Computed values

r²SCAN ΔSCF run on β-gallium sesquioxide, C_O–S_O center, charge 0, on the O site with 3 Ga at 1.84 to 1.94 Å, atom: Ga with 5 O at 1.95 to 2.26 Å and 1 C at 1.98 Å, 2.0 Å from the defect (remark: such values missed their lab check, which had only other elements) finished: Ga 2p binding energy shift with respect to the corresponding site in the pristine bulk = -0.35 eV, ΔEB(Ga 2p) relative to the perfect-crystal Ga site average = -0.40 eV, initial-state Ga 2p binding-energy shift with respect to the corresponding site in the pristine crystal = -0.08 eV, final-state relaxation contribution to the Ga 2p BE shift from the perfect-lattice value at the same site = -0.27 eV
LAK ΔSCF on r²SCAN geometries run on amorphous phase of In-Ga-Zn-O with 1:4:1 cation stoichiometry, Ga atom (neighbours O at 1.92, 2.00, 2.02 and 2.04 Å; H at 1.60 Å; nearest metal Ga at 2.91 Å; 1.6 Å from the defect) at an O vacancy holding one H (charge +1; as H on metal; the missing O was bonded to 1 In and 2 Ga; nearest metals Ga at 2.1 Å, In at 2.5 Å, Ga at 2.6 Å, Ga at 3.2 Å and Ga at 3.4 Å) (remark: not checked against measurements; a learned potential made the glass; without the cell's charged background, about 0.2 eV higher per unit of positive charge) finished: Ga 2p binding energy relative to the average for gallium in the defect-free film = -0.01 eV
r²SCAN ΔSCF run on amorphous Ga-Zn oxide (Ga:Zn = 2:1), Ga atom (with a share of the trapped electrons; neighbours O at 1.88, 1.90 and 1.93 Å; nearest metal Ga at 2.59 Å; 1.49 Å from the defect) at an O vacancy with one H 2.8 Å away (charge -1; as H on metal; the missing O was bonded to 2 Ga and 1 Zn; the metals nearest to the vacant site are Ga at 1.5 Å, Ga at 1.5 Å, Zn at 2.6 Å, Ga at 3.5 Å and Zn at 3.5 Å) (remark: not checked against measurements; a learned potential made the glass; metals trap two of the electrons; without the cell's charged background, about 0.2 eV higher per unit of positive charge) finished: Ga 2p binding energy relative to the average for gallium in the defect-free film = -0.40 eV